Calculated properties

When Mn6AgZnCN (P4mm) (1 + 1 superlattice) is calculated with PET-OMat-S (machine-learned potential), the incompressibility is 89 GPa.